Simulation summary

- Ag2S2SiTe (No. 36): HSE06+D3 computed Eg (direct) 2.34 eV, volumetric mass density 5.17 g/cc, formation energy with respect to competing phases 130 meV per atom
- Ag2CdS4Si (No. 121): DFT-r2SCAN modulus of rigidity (G) 17 GPa, Young's modulus E 47 GPa
- HgMg2 (No. 62): DFT-PBEsol compression modulus 50 GPa
- SeSi (No. 36): DFT-HSE06 computed E_gap 0.95 eV
- C3Nb4Si (No. 194): r2SCAN+rVV10 magnetization M 0.00 Bohr magnetons per atom
- Ag2BaGeTe4 (No. 23): HSEsol heat of formation -0.61 eV per atom
- ordered CaZr0.5Ti0.5SiO5 (No. 2): PBE0 volume 12.1 A^3/atom
- CsNdZnTe3 (Cmcm): r2SCAN+rVV10 (remark: 4f levels left out) computed Eg (direct) 1.66 eV